Task: estimate the rev-vdW-DF2 result for Ru(acac)3 adsorbed on Ru(0001) precovered with 5.0 H per nm² (1.59 nm² cell, acac: acetylacetonate) (remark: the search may have missed a lower arrangement of the layer).
Answer: shortest adsorbate-to-substrate C–Ru bond distance 2.16 angstrom, shortest adsorbate-to-substrate O–Ru bond distance 2.04 angstrom, d_max(C-C) within the adsorbate 1.52 angstrom, largest Ru-O bond length inside the adsorbate 2.07 angstrom and largest C-O bond length inside the adsorbate 1.41 angstrom